Relaxed structures from a DFT study of the reaction Al-O + HCl → Al-Cl + H-O of one molecule with one Al-O bond in amorphous HfAl2O5

They can include metastable forms, forms that only their symmetry keeps from distorting, and reference structures, such as a clean host or a free molecule. Many lattices were held, and may come from another functional. Learned potentials proposed many of the starting structures, and made any amorphous part.

A cell of the film with the gas or its products, at a minimum along the reaction's path (28 Al, 1 Cl, 1 H, 14 Hf and 70 O atoms), relaxed in r2SCAN+rVV10:
114
Lattice="10.4811 0.2632 -0.0373 0.2635 10.5905 -0.1359 -0.0382 -0.1349 10.8374" pbc="T T T"
O 6.596 5.847 0.035
Hf 4.739 6.824 -0.025
Hf 4.434 10.148 0.068
O 3.773 1.737 0.333
O 7.994 1.798 0.344
O 8.698 7.119 0.344
O 5.845 8.57 0.33
O 8.596 9.883 0.574
O 5.492 3.417 0.782
O 3.338 8.38 0.768
O 2.478 3.826 0.858
Al 9.683 8.491 0.873
Al 1.724 5.452 1.121
O 5.932 0.274 1.342
Hf 1.889 1.821 1.361
O 10.234 2.489 1.399
Al 7.652 6.259 1.432
O 10.585 5.475 1.479
O 7.984 4.527 1.718
Cl 0.902 10.141 1.685
Al 9.73 4.096 1.848
O 4.509 6.242 1.951
Al 6.388 9.091 1.98
O 3.35 0.431 2.123
Hf 8.238 0.778 2.148
Hf 5.067 1.866 2.216
Al 3.489 7.732 2.445
O 7.213 7.547 2.503
O 2.115 6.455 2.599
O 9.872 8.374 2.751
O 4.886 8.845 2.919
O 7.001 2.285 2.978
O 7.585 9.942 3.074
Al 4.692 5.052 3.246
O 3.984 3.364 3.31
O 1.593 1.91 3.4
O 9.418 3.693 3.541
O 2.558 8.767 3.546
Al 3.827 10.169 3.542
O 9.563 1.076 3.645
Al 7.626 3.862 3.6
H 9.48 2.063 3.71
Al 8.299 8.246 3.741
O 6.344 5.084 3.791
Al 0.837 8.433 3.823
O 5.022 0.722 4.032
Al 1.899 5.842 4.247
Al 2.563 2.978 4.417
O 1.285 4.24 4.431
Al 0.773 0.696 4.527
O 3.651 5.596 4.61
O 8.584 6.683 4.63
O 2.638 0.425 5.029
O 0.883 7.042 5.071
O 0.559 9.656 5.091
Al 10.119 3.852 5.163
O 7.856 9.153 5.237
Hf 6.435 0.299 5.431
O 8.033 4.143 5.42
Al 7.047 5.779 5.512
O 0.165 1.926 5.676
O 7.925 1.554 5.816
O 5.967 7.196 5.884
Al 9.711 6.639 6.021
O 3.117 3.264 6.126
Al 4.095 4.759 6.144
O 5.788 4.564 6.342
Al 3.611 10.352 6.346
O 5.295 9.699 6.414
O 10.337 5.046 6.467
O 2.927 8.744 6.522
Al 1.138 8.597 6.69
O 5.55 1.69 6.76
O 9.906 8.174 6.948
O 8.104 6.432 7.036
Hf 9.524 1.099 7.147
Hf 7.032 3.136 7.064
Hf 7.578 8.444 7.066
O 3.553 5.964 7.239
Hf 4.583 7.714 7.225
O 7.878 10.438 7.497
O 8.991 2.957 7.615
O 0.854 10.113 7.628
O 3.12 0.842 7.831
Al 2.546 2.796 7.792
O 0.924 2.092 8.112
O 1.478 7.459 8.322
Al 4.957 1.376 8.43
Hf 10.313 4.279 8.414
O 1.835 4.359 8.495
O 6.219 7.588 8.479
O 7.241 4.559 8.722
Al 10.244 7.867 8.812
Al 1.588 0.477 8.898
O 3.968 2.789 8.88
Al 2.727 5.868 8.858
O 6.605 2.098 9.049
O 9.79 6.142 8.972
O 8.503 8.501 9.011
O 9.247 0.858 9.232
O 3.781 7.54 9.194
Hf 7.758 6.472 9.283
O 5.601 10.523 9.303
Hf 7.754 10.587 9.603
O 2.714 9.832 9.749
O 4.159 5.027 9.852
Al 2.139 8.117 10.082
O 9.31 3.642 10.154
O 1.035 1.289 10.405
O 0.354 8.215 10.447
Al 9.768 1.956 10.535
Hf 7.147 3.513 10.473
Al 3.912 3.391 10.577
O 2.143 6.279 10.575

A cell of the film after the reaction (28 Al, 1 Cl, 1 H, 14 Hf and 70 O atoms), relaxed in r2SCAN+rVV10:
114
Lattice="10.4811 0.2632 -0.0373 0.2635 10.5905 -0.1359 -0.0382 -0.1349 10.8374" pbc="T T T"
O 6.586 5.857 0.023
Hf 4.73 6.828 -0.024
Hf 4.438 10.154 0.068
O 3.784 1.751 0.333
O 8.685 7.119 0.344
O 5.838 8.573 0.338
O 8.017 1.805 0.358
O 8.596 9.881 0.591
O 5.502 3.43 0.786
O 3.333 8.396 0.778
O 2.502 3.843 0.858
Al 9.675 8.48 0.886
Al 1.743 5.463 1.114
O 5.936 0.283 1.327
Hf 1.899 1.856 1.37
O 10.241 2.527 1.418
O 10.593 5.501 1.409
Al 7.631 6.261 1.429
O 7.982 4.524 1.668
Cl 0.828 10.207 1.746
Al 9.738 4.14 1.852
O 4.518 6.25 1.955
Al 6.391 9.105 1.981
O 3.34 0.44 2.114
Hf 8.278 0.799 2.162
Hf 5.085 1.874 2.206
Al 3.491 7.739 2.449
O 7.216 7.56 2.502
O 2.126 6.45 2.601
O 9.872 8.367 2.763
O 4.884 8.858 2.925
O 7.018 2.289 2.987
O 7.573 9.966 3.083
Al 4.71 5.055 3.246
O 4.005 3.363 3.312
O 1.592 1.92 3.404
O 9.43 3.88 3.544
O 2.543 8.779 3.533
Al 3.813 10.18 3.532
Al 7.653 3.866 3.609
O 9.49 1.039 3.748
Al 8.295 8.254 3.746
O 6.365 5.092 3.78
Al 0.831 8.43 3.845
O 5.011 0.736 4.023
Al 1.923 5.835 4.247
Al 2.607 2.945 4.43
O 1.348 4.223 4.443
Al 0.746 0.711 4.508
H 8.9 1.305 4.523
O 3.676 5.609 4.61
O 8.571 6.699 4.65
O 2.635 0.443 5.022
Al 10.19 3.827 5.115
O 0.887 7.022 5.068
O 0.573 9.653 5.118
O 7.859 9.167 5.241
Hf 6.407 0.28 5.416
O 7.991 4.106 5.435
Al 7.051 5.779 5.513
O 0.176 1.914 5.697
O 7.979 1.484 5.759
O 5.988 7.212 5.889
Al 9.722 6.62 6.016
O 3.149 3.26 6.137
Al 4.098 4.775 6.15
Al 3.588 10.357 6.342
O 5.786 4.589 6.367
O 10.332 5.016 6.442
O 5.277 9.718 6.395
O 2.929 8.743 6.523
Al 1.146 8.596 6.709
O 5.597 1.693 6.761
O 8.118 6.415 7.048
O 9.919 8.158 6.952
Hf 7.041 3.159 7.07
Hf 7.625 8.438 7.07
Hf 9.536 1.072 7.191
O 3.551 5.991 7.23
Hf 4.604 7.733 7.225
O 7.907 10.441 7.515
O 8.986 2.931 7.619
O 0.87 10.108 7.656
O 3.128 0.848 7.83
Al 2.562 2.798 7.798
O 0.937 2.094 8.132
O 1.487 7.465 8.34
Al 4.977 1.373 8.43
Hf 10.318 4.269 8.399
O 1.844 4.366 8.483
O 6.246 7.61 8.472
O 7.24 4.551 8.723
Al 10.257 7.857 8.837
Al 1.601 0.487 8.917
O 3.989 2.788 8.877
Al 2.738 5.875 8.85
O 9.803 6.132 8.975
O 8.529 8.495 9.021
O 6.617 2.08 9.075
O 3.801 7.561 9.192
O 9.267 0.847 9.263
Hf 7.765 6.471 9.283
O 5.602 10.512 9.294
Hf 7.756 10.597 9.628
O 4.174 5.032 9.832
O 2.715 9.839 9.759
O 9.32 3.639 10.132
Al 2.151 8.125 10.092
O 1.045 1.295 10.427
Hf 7.163 3.519 10.484
O 0.369 8.206 10.48
Al 9.779 1.968 10.555
Al 3.932 3.399 10.571
O 2.19 6.29 10.577

A cell of the film with the gas or its products, at a minimum along the reaction's path (28 Al, 1 Cl, 1 H, 14 Hf and 70 O atoms), relaxed in r2SCAN+rVV10:
114
Lattice="10.7325 -0.2375 -0.228 -0.2311 10.6139 0.0199 -0.227 0.023 10.953" pbc="T T T"
O 9.424 0.03 -0.035
Al 8.968 7.215 0.039
Hf 3.774 6.58 0.124
Hf 8.821 2.06 0.355
O 10.482 8.445 0.383
O 5.609 9.837 0.39
Al 5.517 3.364 0.465
O 4.702 4.892 0.609
Hf 0.335 5.317 0.764
O 1.934 6.477 0.793
Al 6.183 8.229 0.766
Al 4.599 0.267 1.016
O 0.184 2.487 1.13
O 7.172 3.335 1.083
O 2.748 10.071 1.125
O 4.776 1.99 1.337
O 7.873 8.198 1.256
O 9.314 6.007 1.38
Al 7.929 4.88 1.653
O 4.88 7.444 1.655
Hf 9.553 9.74 1.712
Cl 2.495 3.784 1.855
O 8.652 0.933 2.1
O 0.796 0.212 2.339
Al 1.218 1.96 2.535
H 4.792 4.418 2.455
O 6.894 5.997 2.599
O 4.778 0 2.858
O 8.678 3.691 2.889
O 0.451 5.153 2.86
Hf 2.392 10.057 3.135
Al 7.972 2.071 3.217
Al 7.883 7.429 3.216
Al 4.622 1.972 3.25
O 4.931 3.883 3.265
Al 5.281 6.7 3.326
O 2.772 1.479 3.38
O 9.183 8.668 3.402
Al 10.244 3.843 3.615
Al 2.046 5.39 3.647
O 6.379 1.725 3.731
O 3.461 6.449 3.692
O 6.287 8.245 3.684
O 1.333 8.497 3.758
O 0.147 2.44 3.855
Al 5.274 9.599 4.147
O 8.719 6.602 4.638
O 3.665 9.061 4.573
O 8.583 1.524 4.798
Al 10.276 1.16 4.904
O 1.942 4.107 4.883
Al 5.391 4.143 4.985
O 5.694 5.927 5.011
O 1.203 6.469 4.961
Al 2.618 7.678 4.98
O 4.573 2.397 5.13
Hf -0.271 8.182 5.097
O 0.2 10.507 5.1
O 9.983 4.184 5.304
O 7.034 3.742 5.631
O 5.892 10.26 5.689
Hf 6.744 1.637 5.841
Hf 8.415 5.238 6.123
Al 0.699 5.269 6.147
Hf 2.881 3.016 6.246
O 1.496 8.637 6.427
O 4.377 4.397 6.526
O 3.442 6.976 6.475
O 9.616 8.815 6.521
Al 5.039 6.244 6.676
O 10.366 6.274 6.698
O -0.078 1.774 6.828
O 2.462 1.223 7.034
Al 5.688 9.285 7.143
Hf 0.583 10.429 7.143
O 6.149 7.628 7.205
O 1.514 4.354 7.343
O 8.135 1.097 7.364
O 5.653 2.158 7.513
Al 9.435 2.273 7.651
O 8.893 3.922 7.835
O 8.157 6.229 7.914
O 4.154 9.166 7.922
Hf 2.593 7.95 8.096
Al 5.05 3.778 8.202
O 5.68 5.442 8.208
Hf 9.777 7.618 8.185
O 3.295 3.101 8.536
O 1.976 10.051 8.617
O 6.226 10.149 8.619
O 10.227 9.78 8.696
Al 2.9 1.166 8.815
Al 2.207 4.508 8.911
Al 6.663 6.851 8.895
Hf 8.517 -0.174 9.083
Al 5.888 1.413 9.105
O 3.005 6.049 9.116
O 0.88 7.905 9.177
O 9.839 1.787 9.284
Al 8.636 4.977 9.325
O 8.15 8.298 9.403
O 4.367 0.628 9.707
O 5.549 3.092 9.746
Al 4.695 9.416 9.654
O 9.897 6.184 9.876
O 7.35 1.332 10.003
O 5.492 7.719 10.035
O 1.05 4.108 10.14
O 1.708 1.203 10.166
O 3.109 8.529 10.187
O 7.421 5.951 10.332
Al 0.546 2.446 10.426
Hf 1.178 9.543 10.469
O 9.141 3.937 10.703

A cell of the film after the reaction (28 Al, 1 Cl, 1 H, 14 Hf and 70 O atoms), relaxed in r2SCAN+rVV10:
114
Lattice="10.7325 -0.2375 -0.228 -0.2311 10.6139 0.0199 -0.227 0.023 10.953" pbc="T T T"
O 9.244 4.014 -0.158
O 9.538 0.143 -0.023
Hf 3.724 6.588 0.031
Al 9.066 7.316 0.015
O 4.529 4.847 0.308
Hf 8.799 2.112 0.445
Al 5.395 3.359 0.45
O 10.498 8.505 0.351
O 5.587 9.812 0.411
Hf 0.354 5.355 0.797
O 1.927 6.508 0.815
Al 6.183 8.203 0.772
Al 4.582 0.243 1.03
O 7.035 3.447 1.043
O 2.73 10.054 1.126
O 0.216 2.587 1.168
Al 7.961 5.005 1.163
O 7.894 8.278 1.194
O 9.422 6.116 1.344
O 4.746 1.973 1.411
O 4.849 7.358 1.577
Hf 9.512 9.756 1.717
O 8.517 0.843 2.072
Cl 2.679 3.782 2.081
O 0.759 0.225 2.327
O 7.02 6.038 2.354
Al 1.234 1.959 2.558
O 8.729 3.503 2.674
O 4.799 -0.076 2.875
H 6.129 4.295 2.852
O 0.473 5.121 2.863
Al 5.271 6.432 3.081
Hf 2.317 9.976 3.127
Al 7.951 1.998 3.237
Al 7.891 7.388 3.182
Al 4.569 1.786 3.294
O 5.31 4.538 3.327
O 2.749 1.37 3.388
O 9.143 8.681 3.408
Al 10.185 3.816 3.556
Al 2.054 5.35 3.698
O 6.202 8.035 3.669
O 1.276 8.404 3.704
O 6.329 1.799 3.758
O 3.518 6.388 3.797
O 0.151 2.428 3.86
Al 5.234 9.428 4.143
O 8.748 6.575 4.567
O 3.588 9.05 4.575
O 8.585 1.347 4.761
Hf 10.45 7.894 4.848
Al 10.304 1.125 4.88
O 4.418 2.617 4.939
O 1.827 4.096 4.95
O 1.222 6.44 5.011
Al 2.646 7.616 5.007
Al 5.493 4.139 5.096
O 0.282 10.503 5.063
O 9.86 4.184 5.234
O 6.204 5.798 5.461
O 7.112 3.539 5.644
O 5.889 10.177 5.65
Hf 6.823 1.541 5.892
Al 0.588 5.217 6.13
Hf 8.258 5.28 6.085
Hf 2.857 3.072 6.271
O 1.502 8.61 6.407
O 3.555 7.009 6.483
O 9.629 8.838 6.481
O 4.401 4.416 6.576
O 10.281 6.284 6.647
O -0.086 1.763 6.803
Al 5.123 6.247 6.811
O 2.478 1.257 7.017
Hf 0.599 10.433 7.108
Al 5.692 9.297 7.172
O 6.161 7.665 7.344
O 8.174 1.111 7.394
O 1.407 4.344 7.378
O 5.611 2.109 7.486
Al 9.473 2.317 7.645
O 8.879 3.947 7.82
O 4.151 9.224 7.926
O 8.122 6.232 7.959
Hf 9.762 7.634 8.136
Hf 2.596 7.986 8.061
Al 5.029 3.767 8.25
O 5.662 5.431 8.355
O 3.265 3.135 8.546
O 1.973 10.092 8.59
O 6.244 10.189 8.633
O 10.218 9.838 8.66
Al 2.907 1.189 8.807
Al 2.162 4.533 8.917
O 2.916 6.103 9.03
Al 6.668 6.865 8.961
Hf 8.552 -0.13 9.133
Al 5.905 1.385 9.114
O 0.856 7.962 9.128
O 9.855 1.892 9.296
Al 8.667 5.002 9.287
O 8.178 8.324 9.42
O 4.359 0.628 9.734
O 5.521 3.018 9.749
Al 4.683 9.426 9.667
O 9.916 6.196 9.836
O 5.484 7.732 10.042
O 7.369 1.355 10.052
O 1.717 1.222 10.176
O 1.063 4.135 10.205
O 3.086 8.558 10.152
O 7.445 5.966 10.422
Hf 1.17 9.587 10.441
Al 0.56 2.464 10.461

A cell of the film after the reaction (28 Al, 1 Cl, 1 H, 14 Hf and 70 O atoms), relaxed in r2SCAN+rVV10:
114
Lattice="10.4811 0.2632 -0.0373 0.2635 10.5905 -0.1359 -0.0382 -0.1349 10.8374" pbc="T T T"
O 6.541 5.915 0.034
Hf 4.645 6.824 0.013
Hf 4.415 10.176 0.059
O 3.719 1.904 0.32
O 8.004 1.777 0.397
O 5.77 8.578 0.408
O 8.742 7.03 0.489
O 5.544 3.431 0.682
O 8.715 10.011 0.674
H 9.921 6.121 0.818
O 3.289 8.463 0.764
Al 9.611 8.522 0.894
O 5.866 0.28 1.327
Hf 1.852 1.932 1.442
Al 1.83 5.464 1.35
O 10.54 5.53 1.361
O 10.184 2.41 1.476
Al 7.486 6.276 1.506
O 7.983 4.556 1.645
Al 9.695 4.063 1.796
O 3.277 0.492 2.032
O 4.395 6.314 1.999
O 2.305 3.916 2.149
Al 6.288 9.186 2.064
Hf 5.106 1.942 2.19
Hf 8.436 0.859 2.283
O 7.155 7.646 2.53
Al 3.311 7.871 2.45
O 1.989 6.628 2.72
O 9.82 8.414 2.723
O 7.063 2.306 2.966
O 4.744 8.89 3.005
O 7.578 10.055 3.119
O 10.215 0.406 3.187
Al 4.756 5.167 3.29
O 2.269 9.097 3.263
O 4.351 3.427 3.427
O 1.708 1.932 3.49
O 9.424 3.769 3.487
Al 3.733 10.308 3.497
Al 7.647 3.888 3.592
Al 0.56 9.07 3.644
O 6.459 5.237 3.703
Al 8.28 8.245 3.771
O 4.992 0.75 3.957
Al 2.572 3.379 4.047
Al 1.821 6.036 4.383
O 1.168 4.428 4.487
Al 0.886 0.805 4.61
O 3.591 5.596 4.593
O 8.625 6.711 4.67
O 2.625 0.329 5.088
Al 10.092 3.882 5.126
Hf 6.413 0.282 5.346
O 7.86 9.151 5.252
O 0.475 9.767 5.293
O 8.03 4.122 5.393
O 0.885 7.117 5.379
Al 7.084 5.802 5.527
O 7.965 1.47 5.722
O 0.074 1.945 5.657
O 3.095 3.254 5.923
O 6.006 7.216 5.881
Al 4.096 4.706 6.109
Al 9.746 6.667 6.089
O 5.812 4.552 6.271
O 5.305 9.708 6.414
Al 3.601 10.281 6.373
O 10.202 5.014 6.513
O 2.918 8.683 6.56
O 5.614 1.679 6.688
Al 1.1 8.562 6.658
Hf 7.07 3.113 7.013
Hf 9.531 1.005 7.123
O 8.093 6.434 7.082
O 9.843 8.194 7.085
Hf 7.61 8.473 7.105
O 3.663 5.962 7.212
Hf 4.619 7.71 7.228
O 7.89 10.439 7.535
Al 2.56 2.771 7.593
O 9.002 2.889 7.63
O 0.847 10.046 7.724
O 3.134 0.826 7.81
O 1.862 4.438 8.091
O 0.983 2.052 8.191
Al 4.98 1.318 8.319
Hf 10.355 4.234 8.4
O 1.467 7.375 8.44
O 6.242 7.631 8.492
O 4.066 2.825 8.633
O 7.254 4.539 8.711
Al 2.725 5.87 8.781
Al 10.238 7.857 8.905
Al 1.581 0.438 8.955
O 6.615 2.066 9.045
O 9.781 6.102 9.066
O 9.214 0.843 9.224
O 3.781 7.496 9.19
O 8.495 8.49 9.159
Hf 7.726 6.449 9.271
O 5.596 10.535 9.296
O 2.795 9.78 9.661
Hf 7.738 10.618 9.656
O 4.152 5.014 9.815
Al 2.153 8.104 10.098
O 9.333 3.571 10.212
Al 4.101 3.331 10.315
Hf 7.215 3.478 10.444
Cl 1.656 3.566 10.493
O 0.938 0.903 10.61
Al 9.762 1.848 10.569
O 0.383 8.221 10.58
O 2.258 6.264 10.723

A cell of the film with the gas or its products, at a minimum along the reaction's path (28 Al, 1 Cl, 1 H, 14 Hf and 70 O atoms), relaxed in r2SCAN+rVV10:
114
Lattice="10.4811 0.2632 -0.0373 0.2635 10.5905 -0.1359 -0.0382 -0.1349 10.8374" pbc="T T T"
Hf 4.903 6.878 -0.009
O 6.719 5.804 0.137
Hf 4.454 10.153 0.092
O 3.756 1.799 0.289
O 8.764 7.128 0.304
O 5.899 8.612 0.45
O 8.148 1.907 0.558
O 8.602 10.1 0.601
O 3.343 8.39 0.733
Al 9.58 8.637 0.677
O 2.379 3.873 0.779
O 5.499 3.475 0.86
Al 1.658 5.495 1.078
O 5.859 0.312 1.312
Hf 1.94 1.925 1.413
O 10.436 2.76 1.455
Al 7.819 6.263 1.496
O 8.198 4.567 1.927
O 10.553 5.7 1.882
O 4.549 6.343 1.92
O 3.291 0.414 2.063
Al 6.382 9.126 2.124
Hf 5.076 1.858 2.272
Hf 8.435 0.834 2.406
Al 3.382 7.815 2.408
O 9.758 8.685 2.408
Al 10.039 4.107 2.478
O 2.199 6.468 2.532
O 7.311 7.587 2.533
O 6.954 2.25 2.994
O 4.796 8.849 3.009
O 3.85 3.423 3.15
Al 4.687 5.029 3.064
O 7.49 10.144 3.168
O 10.235 0.413 3.265
O 2.272 8.97 3.275
O 1.713 1.873 3.484
Al 0.838 6.026 3.547
Al 3.736 10.219 3.52
Al 7.568 3.81 3.589
Al 0.497 8.966 3.645
O 9.264 3.241 3.779
O 1.048 4.304 3.844
O 6.257 4.968 3.768
Al 8.531 7.936 3.798
O 4.973 0.743 4.055
Al 2.404 3.265 4.288
O 10.293 7.522 4.285
Al 0.923 0.693 4.644
O 3.921 5.552 4.596
O 8.329 6.314 4.642
H 3.246 6.255 4.65
O 2.682 0.291 5.11
O 7.901 8.946 5.184
Hf 6.537 0.205 5.322
O 0.599 9.649 5.333
O 8.162 1.284 5.529
O 7.729 3.933 5.487
Al 6.845 5.671 5.507
Al 9.442 3.292 5.57
O 0.204 1.753 5.823
Cl 1.704 6.44 5.751
O 2.942 3.355 6.037
Al 9.558 6.489 6.004
O 5.906 7.147 5.982
Al 4.017 4.764 6.212
O 10.128 4.814 6.345
Al 3.764 10.357 6.399
O 5.684 4.523 6.462
O 5.443 9.661 6.466
O 3.019 8.814 6.702
O 5.667 1.635 6.832
Al 1.21 8.595 6.78
O 9.928 8.051 6.929
O 8.033 6.389 7.086
Hf 7.539 8.421 7.079
Hf 9.501 0.845 7.171
Hf 6.907 3.175 7.267
O 8.961 2.847 7.416
O 3.722 5.925 7.433
Hf 4.601 7.714 7.375
O 7.938 10.417 7.477
O 3.156 0.901 7.834
Al 2.556 2.791 7.781
O 0.818 10.038 7.823
Hf 10.329 4.23 8.343
O 0.99 2.093 8.352
O 1.83 4.395 8.403
O 1.52 7.503 8.368
Al 4.94 1.365 8.479
O 6.23 7.526 8.634
O 4.044 2.89 8.824
O 7.213 4.504 8.83
Al 10.273 7.874 8.786
Al 2.707 5.872 8.939
O 9.845 6.113 8.915
Al 1.569 0.462 9.018
O 8.525 8.487 9.019
O 6.598 2.073 9.244
O 9.194 0.972 9.266
Hf 7.826 6.429 9.297
O 3.78 7.52 9.297
O 5.61 10.487 9.289
O 2.805 9.832 9.707
Hf 7.479 0.113 9.816
O 4.076 5.087 10.018
O 9.35 3.646 10.061
Al 2.141 8.149 10.08
O 0.361 8.416 10.409
O 1.883 6.303 10.518
Al 9.806 2.026 10.645
Al 3.932 3.418 10.584
O 0.949 0.988 10.661
Hf 7.228 3.521 10.657

A cell of the film after the reaction (28 Al, 1 Cl, 1 H, 14 Hf and 70 O atoms), relaxed in r2SCAN+rVV10:
114
Lattice="10.4811 0.2632 -0.0373 0.2635 10.5905 -0.1359 -0.0382 -0.1349 10.8374" pbc="T T T"
Hf 4.913 6.86 -0.03
Hf 4.435 10.144 0.143
O 6.769 5.823 0.205
O 3.767 1.785 0.294
O 8.87 7.148 0.327
O 5.867 8.586 0.437
Al 9.611 8.743 0.451
O 8.288 9.906 0.508
O 8.173 1.817 0.567
O 3.33 8.357 0.684
O 2.375 3.863 0.773
O 5.507 3.472 0.886
Al 1.636 5.487 1.008
O 5.824 0.273 1.389
Hf 1.969 1.922 1.459
O 10.427 2.668 1.53
Al 7.953 6.254 1.518
O 10.498 5.64 1.767
O 10.29 9.608 1.786
O 8.19 4.519 1.942
O 4.538 6.326 1.919
O 3.297 0.435 2.111
Al 6.453 9.122 2.066
Hf 8.606 0.616 2.307
Hf 5.149 1.859 2.333
O 2.127 6.535 2.41
Al 3.386 7.819 2.372
Al 10.099 4.067 2.524
O 7.395 7.565 2.547
O 7.015 2.197 3.039
O 4.842 8.84 2.957
Al 4.723 5.042 3.085
O 3.896 3.424 3.162
O 7.647 9.999 3.183
O 2.346 9.006 3.267
Al 0.697 6.154 3.357
O 1.719 1.93 3.546
Al 0.549 9.174 3.458
Al 3.784 10.194 3.539
O 10.149 0.631 3.563
Al 7.588 3.774 3.622
O 10.126 7.86 3.555
O 1.077 4.415 3.738
O 6.288 4.983 3.837
O 9.302 3.386 3.893
Al 8.38 7.987 3.963
O 5.04 0.693 4.091
Al 2.404 3.364 4.26
O 3.825 5.515 4.587
H 3.12 6.189 4.631
Al 0.978 0.746 4.772
O 8.456 6.383 4.784
O 2.743 0.315 5.128
O 7.821 9.002 5.301
O 0.67 9.605 5.284
Hf 6.559 0.249 5.393
Cl 1.4 6.547 5.505
O 7.711 3.943 5.575
Al 6.868 5.647 5.585
O 8.151 1.373 5.66
Al 9.397 3.223 5.653
O 0.221 1.753 5.965
O 2.917 3.344 6.029
O 5.908 7.13 5.976
Al 4.009 4.725 6.201
Al 9.495 6.34 6.264
O 10.139 4.716 6.438
Al 3.781 10.335 6.419
O 5.659 4.531 6.548
O 5.454 9.64 6.543
O 3.032 8.775 6.629
Al 1.218 8.601 6.705
O 5.656 1.619 6.88
O 9.841 8.024 6.88
O 7.936 6.31 7.172
Hf 7.478 8.408 7.163
Hf 9.497 0.836 7.257
Hf 6.889 3.166 7.347
O 3.56 5.953 7.288
Hf 4.568 7.673 7.353
O 8.935 2.827 7.535
O 7.92 10.402 7.544
O 3.149 0.882 7.843
Al 2.547 2.758 7.78
O 0.85 10.021 7.79
O 1.511 7.44 8.226
O 1.001 2.059 8.429
Hf 10.347 4.155 8.424
O 1.836 4.351 8.4
Al 4.903 1.346 8.518
O 6.179 7.448 8.68
Al 10.278 7.826 8.68
O 4.036 2.88 8.825
O 7.213 4.468 8.931
Al 2.677 5.854 8.882
O 9.836 6.075 8.855
Al 1.572 0.425 9.048
O 8.517 8.396 9.002
O 9.231 0.921 9.319
O 6.574 2.072 9.303
O 3.744 7.451 9.252
O 5.585 10.477 9.326
Hf 7.828 6.406 9.356
O 2.837 9.794 9.676
Hf 7.42 0.156 9.817
O 4.058 5.074 9.999
Al 2.14 8.126 10.007
O 9.386 3.621 10.151
O 0.365 8.459 10.168
O 1.81 6.29 10.434
Al 3.934 3.403 10.591
O 0.989 0.956 10.709
Al 9.84 1.984 10.689
Hf 7.26 3.507 10.754

A cell of the film after the gas was taken out (28 Al, 14 Hf and 70 O atoms), relaxed in r2SCAN+rVV10:
112
Lattice="10.4811 0.2632 -0.0373 0.2635 10.5905 -0.1359 -0.0382 -0.1349 10.8374" pbc="T T T"
Hf 4.862 6.83 -0.001
O 6.724 5.776 0.131
Hf 4.437 10.129 0.067
O 3.775 1.759 0.292
O 8.754 7.139 0.378
O 5.898 8.574 0.352
O 8.123 1.886 0.553
O 2.382 3.85 0.696
O 3.363 8.337 0.71
O 8.773 10.084 0.732
O 5.539 3.402 0.757
Al 9.666 8.561 0.874
Al 1.647 5.456 0.982
O 5.899 0.246 1.288
Hf 1.966 1.951 1.458
O 10.397 2.684 1.506
Al 7.78 6.254 1.534
O 10.575 5.604 1.803
O 4.542 6.286 1.939
O 8.203 4.606 2.049
Al 6.376 9.159 2.026
O 3.271 0.398 2.06
Hf 5.081 1.84 2.207
Hf 8.509 0.922 2.444
O 2.155 6.474 2.387
Al 3.402 7.762 2.409
Al 10.013 4.067 2.52
O 7.212 7.609 2.493
O 9.861 8.356 2.7
O 4.816 8.85 2.931
O 6.917 2.241 3.014
O 3.848 3.336 2.963
O 7.624 10.046 3.14
Al 4.587 5.013 3.164
O 10.282 0.309 3.253
O 2.337 8.909 3.319
Al 0.857 6.007 3.443
O 1.713 2 3.515
Al 3.747 10.186 3.502
Al 7.521 3.813 3.603
O 9.205 3.089 3.766
O 6.208 5.014 3.816
Al 8.284 8.216 3.763
Al 0.63 8.836 3.842
O 0.887 4.316 3.898
O 4.987 0.695 4.01
Al 2.452 3.482 4.277
O 3.459 5.179 4.508
Al 0.915 0.76 4.601
O 8.487 6.588 4.573
O 0.566 7.089 4.796
O 2.647 0.286 5.061
O 7.831 9.081 5.27
Hf 6.421 0.26 5.392
O 7.831 4.117 5.448
O 0.541 9.707 5.402
Al 9.536 3.419 5.547
Al 6.93 5.763 5.506
O 7.962 1.458 5.715
O 0.146 1.759 5.803
Al 9.692 6.591 5.945
O 5.891 7.17 5.889
O 2.914 3.266 6.075
Al 3.969 4.725 6.12
O 5.669 4.53 6.431
O 10.25 4.923 6.352
Al 3.634 10.319 6.383
O 5.324 9.677 6.466
O 2.92 8.731 6.589
O 5.578 1.646 6.805
Al 1.129 8.634 6.824
O 8.073 6.421 7.016
O 9.901 8.102 6.981
Hf 7.576 8.434 7.139
Hf 9.495 0.925 7.215
Hf 6.926 3.149 7.155
O 3.515 5.974 7.212
Hf 4.565 7.687 7.267
O 9.001 2.951 7.406
O 7.94 10.427 7.567
O 3.096 0.839 7.847
Al 2.525 2.749 7.766
O 0.777 10.054 7.879
O 0.936 2.074 8.334
O 1.47 7.51 8.341
Hf 10.333 4.269 8.363
O 1.836 4.357 8.422
Al 4.933 1.334 8.46
O 6.232 7.506 8.536
O 4.003 2.819 8.821
O 7.249 4.519 8.755
Al 2.746 5.839 8.854
Al 10.255 7.884 8.866
Al 1.564 0.463 9.044
O 9.812 6.134 8.966
O 8.514 8.5 9.094
O 6.622 2.071 9.154
O 3.792 7.465 9.22
O 9.189 0.992 9.303
Hf 7.804 6.433 9.32
O 5.63 10.493 9.306
O 2.788 9.787 9.7
Hf 7.509 0.072 9.886
O 4.143 5.048 9.912
O 9.363 3.648 10.09
Al 2.159 8.096 10.06
O 1.949 6.256 10.439
Al 3.943 3.384 10.542
Hf 7.224 3.489 10.546
O 0.394 8.323 10.521
O 0.985 1.021 10.675
Al 9.823 2.025 10.668
